With PBE, we obtain for the tetragonal FeNi (1 0 0) surface in P4/nmm (d<sub>slab</sub> = 6.2 Å) a D(E) averaged from about 0.2 eV below to about 0.2 eV above E<sub>F</sub> of 1.109 states/eV per atom, a spin polarisation near the Fermi level of -70.26 % and a largest on-site spin moment of 2.886 Bohr magnetons. With r2SCAN, we obtain for WMoO6 in Amm2 a calculated lowest direct bandgap of 1.220 eV.